formula & space group & case & method & surface energy [J m-2] & experiment \\
\hline
GaAl3 & P21/m & (100) surface, 19.9 Å film & PBE & 0.64 & - \\
3C-silver(001) slab & - & 8.1 Å thick layer & SCC-DFTB (tight binding) & 1.19 & Ag (Fm-3m): mean surface energy 1.14 J/m² \\